Simulation summary

Task: estimate the revPBE result for monoclinic Co$_2$NiRuSi$_8$ (space group C2/m) (biaxial ε$_∥$ = -1%, (010) plane) (remark: doubtful: the average over energy may be far from the value at the Fermi level itself, and can even change the other way).
Answer: density of states N(E) averaged over approximately E$_F$ ± 0.4 eV 0.387 states/eV per atom

Q: What does r²SCAN give for monoclinic Ge$_4$Si$_2$Ti$_2$W (space group C2) (uniaxially strained by +0.8% along [010])?
A: The density of states N(E) averaged over approximately E$_F$ ± 0.2 eV is 0.283 states/eV per atom, the elastic strain energy is 0.799 meV atom⁻¹ and the σ$_{uniaxial}$ (tensile > 0) is 2.232 GPa.

Q: What does AM05 give for trigonal C$_4$Si$_2$Ta$_3$Ti$_3$ (space group P3m1) (biaxial ε$_∥$ = +1.5%, (10$\bar{1}$0) plane)?
A: The density of states N(E) averaged over approximately E$_F$ ± 0.4 eV is 0.376 states/eV per atom.

Task: estimate the r²SCAN result for hexagonal SeZr (space group P6$_3$/mmc) (at the lattice parameters of ZrTe).
Answer: lowest Γ-point phonon frequency excluding acoustic modes (imaginary reported as negative) 109.5 cm⁻¹

Q: What does GGA-PBE give for monoclinic Hf$_3$N$_6$Ti$_2$Zr (space group Pm) (biaxial ε$_∥$ = -0.75%, (001) plane)?
A: The cell parameter a is 5.431 angstrom, the unit-cell parameter b is 3.133 angstrom, the unit cell dimension c is 7.778 angstrom, the D$_{calc}$ is 10.12 g cm⁻³, the average nearest-neighbour interatomic distance is 2.194 angstrom and the shortest Ti–neighbor distance in the first coordination shell is 2.167 angstrom.

Q: What does PET-OMat-S (machine-learned potential) give for KLaCr2O6 (space group P4/mmm) (remark: without LO-TO splitting)?
A: The highest phonon wavenumber at q = 0 (without LO–TO splitting) is 512 cm⁻¹.

Q: What does SevenNet-0 (machine-learned potential) give for tetragonal CsReS$_4$ (space group I4$_1$/amd)?
A: The volume is 31.5 A^3/atom.

Task: estimate the MACE-MPA-0+D3(BJ) (machine-learned potential) result for SnSiO4 (space group Cmmm).
Answer: ΔE$_f$ -2.29 eV per atom

Q: What does HSE06@PBE give for orthorhombic Au$_2$Br$_5$ClCs$_2$ (space group Fmm2) (biaxial ε$_∥$ = -3%, (001) plane) (remark: doubtful: the step to a band edge, which was taken from another method's bands, may not hold here)?
A: The calculated direct band gap is 0.844 eV.

Q: What does DFT-LDA give for monoclinic S$_2$Se$_2$SnZr (space group Cm) (biaxial ε$_∥$ = +1.2%, (100) plane)?
A: The volume is 23.3 A^3/atom.

Q: What does GGA-PBE give for orthorhombic AsGa$_2$P$_2$SbSc$_2$ (space group Pmm2) (at the lattice parameters of In$_2$Ga$_2$P$_2$SbAs)?
A: The average nearest-neighbour interatomic distance is 2.519 angstrom and the ⟨d⟩ from the Sc site to its 4 NNs is 2.650 angstrom.

Task: estimate the GGA-PBE result for TaMoN2 (space group P3m1).
Answer: volume 10.5 A^3/atom

Task: estimate the PW91 result for cubic Ge$_6$Ni$_7$Ti$_4$ (space group Im$\bar{3}$m) (remark: doubtful: it includes the strain energy of another functional's geometry).
Answer: ΔE$_f$ -0.49 eV per atom

Task: estimate the r²SCAN result for tetragonal hafnium dihydride.
Answer: density of states N(E) averaged over approximately E$_F$ ± 0.2 eV 0.164 states/eV per atom, mean carrier speed at the Fermi energy 5.273 10⁵ m/s, Voigt–Reuss–Hill shear modulus 25.61 GPa, isotropic Young's modulus in the Voigt–Reuss–Hill (VRH) scheme 72.88 GPa, stiffness matrix element C11 252.0 GPa and stiffness matrix element C12 115.5 GPa

Q: What does HSE06+D3(BJ) give for tetragonal Al$_5$As$_2$P$_3$ (space group I$\bar{4}$m2)?
A: The calculated direct band gap is 2.307 eV.

Task: estimate the DFT-LDA result for L21 CoCu$_2$Sn (remark: doubtful: it includes the strain energy of another functional's geometry).
Answer: ΔE$_f$ 0.25 eV per atom

Task: estimate the PET-OMat-S (machine-learned potential) result for Mg6S5Te (space group P3m1).
Answer: volume 24.7 A^3/atom

Task: estimate the GGA-PBEsol result for tetragonal YTaO$_4$ (yttrium tantalate) (space group P$\bar{4}$m2) (remark: doubtful).
Answer: electron effective mass m* 0.65 m_0

Task: estimate the GGA-PBE result for cubic Co$_2$Mo (space group Fd$\bar{3}$m).
Answer: ΔE$_f$ 0.05 eV per atom

Task: estimate the GGA-PBE result for tetragonal CaClF (space group P4/nmm).
Answer: calculated bandgap 5.68 eV

Task: estimate the GGA-PBE result for rock salt vanadium nitride (space group Fm$\bar{3}$m).
Answer: density of states N(E) averaged over approximately E$_F$ ± 0.2 eV 0.882 states/eV per atom

Task: estimate the GGA-PBEsol result for rhombohedral LiPF$_6$ (lithium hexafluorophosphate) (space group R$\bar{3}$) (biaxial ε$_∥$ = +1%, (0001) plane) (remark: doubtful).
Answer: reciprocal of the direction-averaged inverse hole effective mass 9.335 m_0

Task: estimate the GGA-PBEsol result for orthorhombic Ba$_2$O$_6$SnTi (space group Pmm2).
Answer: D$_{calc}$ 6.647 g cm⁻³, average nearest-neighbour interatomic distance 2.134 angstrom, cell parameter a 4.054 angstrom, unit-cell parameter b 8.068 angstrom, unit cell dimension c 4.103 angstrom and ⟨d⟩ from the Ba site to its 8 NNs 2.852 angstrom

Task: estimate the PET-OMat-S (machine-learned potential) result for cubic perovskite cesium tin bromide.
Answer: bulk modulus B 19 GPa